Calculated properties

## bare α-Al2O3(0001), Al atom (in CH3Al; bonded to C, and to 3 O of the surface) of reacted AlHMe2 (split into CH3Al (on O), H (on Al) and CH3 (on Al)), coverage 0.73 per nm²
PBEsol ΔSCF on r²SCAN+rVV10 geometries results
remark: not checked against measurements; other products may be lower
core-level Al 2p3/2 binding-energy shift (relative to Al bonded to H and 2 C in gaseous AlHMe2): -1.02 eV

## clean Pt(111) surface, reaction HfCp2Cl2 → Hf(C5H5)Cl2* + C5H5* (HfCp2Cl2 = dichlorobis(cyclopentadienyl)hafnium), surface cell area 1.07 nm², p = 10 Pa
transition-state theory on optB88-vdW//r²SCAN+rVV10 results
remark: r2SCAN+rVV10 missed its lab check on sticking probabilities; a lower, reacted state exists; its electronic state is in doubt; the saddle covers only part of the step; the saddle may be that of another motion; with estimated vibrations
log10 of the net rate per site in s⁻¹, ignoring competing reactions (150 °C): 4.1
log10 of the net rate per site in s⁻¹, ignoring competing reactions (250 °C): 4.1
log10 of the net rate per site in s⁻¹, ignoring competing reactions (350 °C): 4.0
log10 of the net rate per site in s⁻¹, ignoring competing reactions (450 °C): 3.9